- monoclinic C1 Cl2 N2 Sr2 (space group C2/m), at 300 K: DFT-r2SCAN intragrain lattice thermal conductivity along a for a grain size of 100 nm 3.4 W/(m·K), κL along b in a single 100 nm grain 3.2 W/(m·K), κL ∥ c (within one 100 nm grain) 2.6 W/(m·K)
- monoclinic Ba3 S1 Se2 (space group C2/c), at 600 K: r²SCAN+rVV10 intragrain lattice thermal conductivity along a for a grain size of 100 nm 1.8 W/(m·K), κL along b in a single 100 nm grain 1.7 W/(m·K), κL ∥ c (within one 100 nm grain) 1.8 W/(m·K)
- hexagonal Al5 C3 N1 (space group P63/mmc), at 300 K: DFT-r2SCAN intragrain lattice thermal conductivity along a for a grain size of 100 nm 12 W/(m·K), κL along b in a single 100 nm grain 12 W/(m·K), κL ∥ c (within one 100 nm grain) 8.8 W/(m·K)
- orthorhombic In1 Mg1 S4 Y1 (space group Imma), at 600 K: DFT-r2SCAN intragrain lattice thermal conductivity along a for a grain size of 100 nm 2.0 W/(m·K), κL along b in a single 100 nm grain 2.1 W/(m·K), κL ∥ c (within one 100 nm grain) 1.7 W/(m·K)
- rhombohedral Ir1 O6 Sc1 Sr3 (space group R-3c), at 300 K: DFT-r2SCAN intragrain lattice thermal conductivity along a for a grain size of 100 nm 3.6 W/(m·K), κL along b in a single 100 nm grain 3.6 W/(m·K), κL ∥ c (within one 100 nm grain) 6.7 W/(m·K)
- monoclinic Ge1 Li2 Se4 Zn1 (space group Pc), at 600 K: DFT-r2SCAN intragrain lattice thermal conductivity along a for a grain size of 100 nm 1.5 W/(m·K), κL along b in a single 100 nm grain 1.3 W/(m·K), κL ∥ c (within one 100 nm grain) 1.4 W/(m·K)
- Ca6S5 (space group C2/m), at 300 K: r²SCAN+rVV10 intragrain lattice thermal conductivity along a for a grain size of 100 nm 7.4 W/(m·K), κL along b in a single 100 nm grain 6.7 W/(m·K), κL ∥ c (within one 100 nm grain) 7.5 W/(m·K)
- rhombohedral F6 Ni1 Ti1 (space group R-3), at 300 K: r²SCAN+U intragrain lattice thermal conductivity along a for a grain size of 100 nm 4.5 W/(m·K), κL along b in a single 100 nm grain 4.5 W/(m·K), κL ∥ c (within one 100 nm grain) 6.2 W/(m·K)
- rhombohedral In2 O6 Sn1 Sr1 (space group R-3), at 300 K: DFT-r2SCAN intragrain lattice thermal conductivity along a for a grain size of 100 nm 6.3 W/(m·K), κL along b in a single 100 nm grain 6.3 W/(m·K), κL ∥ c (within one 100 nm grain) 2.8 W/(m·K)
- BaPdO2 (space group Cmcm), at 600 K: DFT-r2SCAN intragrain lattice thermal conductivity along a for a grain size of 100 nm 1.5 W/(m·K), κL along b in a single 100 nm grain 2.0 W/(m·K), κL ∥ c (within one 100 nm grain) 4.8 W/(m·K)
- tetragonal O4 Ta1 V1 (space group I41md), at 600 K: r²SCAN+U intragrain lattice thermal conductivity along a for a grain size of 100 nm 4.1 W/(m·K), κL along b in a single 100 nm grain 4.1 W/(m·K), κL ∥ c (within one 100 nm grain) 3.9 W/(m·K)
- hexagonal Ba3 Mg1 O9 Rh2 (space group P63/mmc), at 600 K: DFT-r2SCAN intragrain lattice thermal conductivity along a for a grain size of 100 nm 1.6 W/(m·K), κL along b in a single 100 nm grain 1.6 W/(m·K), κL ∥ c (within one 100 nm grain) 1.7 W/(m·K)